Computed values

We ran r2SCAN+U+rVV10 on MnFeF4 (I41md) and found that its magnetic moment is 0.00 μB/atom. We ran r2SCAN+rVV10 on K2CaSnTe4 (I-42m) and found that its magnetic moment is 0.00 μB/atom. We ran r2SCAN meta-GGA on SrPtSi (P21/c) and found that its magnetic moment is 0.00 μB/atom. We ran r2SCAN meta-GGA on BaSr(CO3)2 (Pmn21) and found that its magnetic moment is 0.00 μB/atom. When NaLi2AlF6 (Iba2) is calculated with PBE0, the magnetic moment is 0.00 μB/atom. When mercuric tungstate (HgWO4) (P-421m) is calculated with r2SCANh, the magnetic moment is 0.00 μB/atom. When Bi2OCl2F2 (P-1) is calculated with r2SCAN+rVV10, the magnetic moment is 0.00 μB/atom. We ran r2SCAN meta-GGA on Tm3Lu3AuBi2 (P-62m) (remark: 4f moments left out) and found that its magnetic moment is 0.47 μB/atom. When Cs2ZnSiS4 (C2) is calculated with HSE06 hybrid DFT, the magnetic moment is 0.00 μB/atom. We ran r2SCAN+U on EuCrO3 (Pnma) and found that its magnetic moment is 0.00 μB/atom. We ran HSE06+D3 on B8Se6S9 (P63/m) and found that its magnetic moment is 0.00 μB/atom. We ran HSE06 hybrid DFT on Be2TiO4 (R-3) and found that its magnetic moment is 0.00 μB/atom. We ran r2SCAN meta-GGA on HfIr2Sn2Sb (P-4m2) and found that its magnetic moment is 0.00 μB/atom. When Zr6CoSb2 (P-62m) is calculated with r2SCAN meta-GGA, the magnetic moment is 0.00 μB/atom. We ran r2SCAN+U on FeCrVO7 (P1) and found that its magnetic moment is 0.00 μB/atom. When CsRb3O2 (R-3m) is calculated with HSE06 hybrid DFT, the magnetic moment is 0.00 μB/atom.